First-principles data

MACE-MPA-0 (machine-learned potential) gives Sb2B3N5 [R3m] a volume per atom of 10 A^3/atom. PBEsol gives TaWC2 [P4/mmm] (-0.75% biaxial strain in the (001) plane) a volume per atom of 10 A^3/atom.